Formula & Symmetry & Method & Remark & Result \\
\hline
InGaP2 & P4/mmm & r2SCAN & - & average volume per atom 20.4 Å³ per atom \\
GeS & P6$_{3}$/mmc & optB88-vdW & doubtful: it includes the strain energy of another functional's geometry & ΔE relative to the B1 phase 88.27 meV atom⁻¹ \\
calcite-type GaBO$_{3}$ & R$\bar{3}$c & GLLB-SC & - & m$_{e}$* 0.53 m_e \\
CaReH$_{9}$ & P6$_{3}$/mmc & PET-OMat-S+D3(BJ) (machine-learned potential) & - & bulk modulus B$_{0}$ 42 GPa \\